First-principles data

Al5Mn2 in P4/mbm, #127 by PBEsol => total magnetic moment per atom 0.5 μ_B/atom
GeNbSi3Ti(100) surface in C2, #5, 4.2 Å film by r2SCAN => average distance from each atom to its closest neighbor 2.562 Å, z_max − z_min of the slab's atomic positions 2.931 Å, separation of the closest pair of atoms 2.549 Å
2H-Te2W, two-dimensional (2D) nanosheet, 4 layers by vdW-DF2 (remark: doubtful) => harmonic average of the effective mass of holes over crystal directions 1.254 mₑ
CuSe2(001) surface in Pa-3, #205, 6.0 Å film by LDA => electronic density of states near the Fermi level (within about 0.2 eV) 0.819 states/eV per atom
CSi14Sn in P-42m, #111, point defect V_{Si}× (site 5 of 5), 32-atom cell, from the pure elements by PBEsol => formation enthalpy 1.6 eV
ordered AlS0.5Se0.5 in P-6m2, #187 by LDA+SOC => harmonic average of the effective mass of holes over crystal directions 0.462 mₑ, max. Γ phonon freq. (computed cell) 481.3 cm^-1
ordered CdS0.5Se0.5(11-20) surface in R3m, #160, 8.4 Å film by MACE-MPA-0 (machine-learned potential) => γ_surf 0.3 J m⁻²
Sb2Se3 in Pnma, #62, two-dimensional (2D) nanosheet, 1 layer by RPBE+D3 => electron band mass 0.14 mₑ